According to B2GP-PLYP-D3(BJ)//ωB97X-D3(BJ), dissociative ionization of gaseous Pd(PF3)2 by electron impact to give Pd(PF3) + PF3⁺ + 2 e⁻ (remark: not checked against measurements) has an Eth (thermochemical, 0 K) of 12.63 eV. According to transition-state theory on ωB97M-V//PBE0-D3(BJ), the gas-phase reaction Hf(nPr)(NMe2)3 → HfH(NMe2)3 + propene (remark: not checked against measurements) has a log10 of the HPL rate constant k∞ in s⁻¹ at 200 °C of -2.5, a log10 of the HPL rate constant k∞ in s⁻¹ at 300 °C of 0.3 and a log10 of the HPL rate constant k∞ in s⁻¹ at 400 °C of 2.2. According to r2SCAN, W on In's site with added H near the interface of amorphous Al2O3 on amorphous In3GaZn2O8 (2.5 Å into the amorphous In3GaZn2O8 from interface 1) (remark: one site in one model; its depth differs with its charge; this method missed its lab check) has an equilibrium O-H bond length, charge state +4 of 0.965 Å, an ωe of the O-H stretch, charge state +4 of 3773 1/cm, an anharmonic O-H stretch wavenumber, charge state +4 of 3604 1/cm, a harmonic O-D stretch wavenumber at charge state +4 of 2747 1/cm and an anharmonic O-D LVM wavenumber, q = +4 of 2657 1/cm. At the harmonic transition-state theory on r²SCAN+rVV10//rev-vdW-DF2 level, WOF2* → WF2* + O* on the Si-terminated tetragonal WSi2(112) surface (remark: the same calculation in rev-vdW-DF2 missed its lab check on barriers; the surface itself rearranges) shows a common logarithm of the rate constant of the back reaction in s⁻¹ per site, at 300 °C and unit coverages of 1.0. At the r²SCAN+rVV10 level, rock-salt MgO with 6 Be for Mg in 16 formula units (one quasi-random cell, stress-free, space group P1) (remark: not checked against measurements; the rock-salt cell is probably only metastable; the rock-salt cell is far from its ideal form) shows an average bond length dav of Mg of 2.041 Å, a shortest Mg bond length of 1.916 Å, an effective coordination number of Mg of 5, a maximum displacement d_max of Mg from its ideal site of 0.51 Å, an average bond length dav of Be of 1.601 Å and a shortest Be bond length of 1.475 Å. At the r²SCAN+rVV10 level, the reaction Si3H8(g) → Si2H5* + SiH3* (dissociative adsorption; the two halves go to facing atoms of two dimer rows) at whichever two nearby dimer atoms give the lowest path (bare Si and bare Si) on clean Si(001) 2×1 (2.36 nm² supercell) (remark: a state with two lone dangling bonds may have a lower, spin-polarized form) shows a d_Si–Si in the final state (FS), shorter of two bonds formed of 2.35 Å and a d(Si–Si) in the product, longer of two new bonds of 2.35 Å. At the r2SCAN level, an In atom (bonded to 6 O; 3.93 Å from the defect) at an O vacancy (charge +2; the missing O was bonded to 2 In and 1 Ga; nearest metals In at 2.1 Å, In at 2.2 Å, Ga at 2.2 Å, In at 3.2 Å and In at 3.9 Å) in amorphous In-Ga-Zn-O (In:Ga:Zn = 4:1:1) (remark: not checked against measurements; a learned potential made the glass; without the cell's charged background, about 0.2 eV higher per unit of positive charge; with the core hole its sign may differ) shows an In 1s binding energy shift in the initial-state approximation, relative to the In mean in the pristine film of 0.09 eV and an initial-state contribution to the In 1s binding energy shift, referenced to the same atom with no defect present of 0.47 eV. At the PBEsol + Boltzmann transport with a constant mean free path level, hexagonal YZnGe (P63/mmc) (crystal structure from r2SCAN) (remark: the same calculation in r2SCAN missed its lab check; the mean Hall coefficient's sign depends on the scattering that is assumed) shows an ordinary Hall effect (OHE) coefficient in a weak a-axis magnetic field at 295 K (negative for electrons) of -5.30 ×10⁻¹⁰ m³/C, a 295 K low-field ordinary Hall coefficient (B along c, electrons negative, holes positive) of -2.52 ×10⁻¹⁰ m³/C and an ordinary ⟨RH⟩ (295 K, B → 0, orientation average) of -4.38 ×10⁻¹⁰ m³/C. According to transition-state theory on optB88-vdW//r²SCAN+rVV10, the reaction Ru(chd)(CO)3 → RuC9H8O3(NH2)* (in which the surface's Si-N bond parts, with what it took from the surface in brackets; Ru(chd)(CO)3 = tricarbonyl(1,3-cyclohexadiene)ruthenium) at a full inhibitor layer of acetylacetone (enol) (bound by Hacac + NH2* → C5H7O2* + NH3; 3.4 per nm²), less one molecule per cell, on NH2/NH-terminated amorphous Si3N4 (4.3 NH2/nm², 4.3 NH/nm²) (1.16 nm² periodic slab, gas held at 10 Pa) (remark: not checked against measurements; a lower path may exist; its edge-sharing tetrahedra may be unusually reactive; one patch of a glass that a learned potential made; the product can fall back, so it assumes a further step that takes 1 s; the slab has a lower form; with estimated vibrations) has a lg(r_net / s⁻¹) per site, competing pathways excluded, T = 150 °C of -18.2, a lg(r_net / s⁻¹) per site, competing pathways excluded, T = 250 °C of -17.8 and a lg(r_net / s⁻¹) per site, competing pathways excluded, T = 350 °C of -17.5. According to r2SCAN, an interstitial Cr atom (Cr_i) in cubic boron arsenide (electrically neutral) has a d(Cr–B) to the closest B atom of 2.08 Å, a Cr–B stretching force constant for the nearest B atom of 3.6 eV/Å², a Cr–B distance (2nd to 4th nearest B atoms) of 2.10 Å, a radial force constant kr between Cr and each of the 2nd to 4th closest neighbouring B atoms of 3.6 eV/Å², a shortest Cr–As distance around Cr (×6) of 2.49 Å and a force constant k of the Cr–As stretch (6 nearest As atoms) of 6.4 eV/Å². According to r²SCAN-D4//ωB97X-D3(BJ), the gas-phase dissociative ionization e⁻ + Si(O)H(OH) → SiH(OH)⁺ + O + 2 e⁻ (remark: not checked against measurements) has an Eth (thermochemical, 0 K) of 14.93 eV. At the r²SCAN ΔSCF level, a Ga–H defect pair (Ga_Sn–H_i) in rutile tin dioxide (P42/mnm) (charge 0, atom: O with 1 H at 0.98 Å, 2 Sn at 2.17 Å and 1 Ga at 2.24 Å, 1.0 Å from the defect) (remark: such values missed their lab check) shows an EB(O 1s) − EB(O 1s, perfect crystal) of 1.84 eV, an initial-state term of ΔEB(O 1s) (defective minus perfect crystal) of 1.39 eV and a final-state relaxation contribution to the O 1s BE shift from the perfect-lattice value of 0.45 eV.